Task: estimate the r²SCAN-L result for ordered Ga<sub>0.25</sub>Al<sub>0.75</sub>N in P-43m, no. 215.
Answer: volume 11 Å^3/atom

Task: estimate the hybrid DFT (HSE06) result for CoSbTe in P2<sub>1</sub>3, no. 198.
Answer: volume 20 Å^3/atom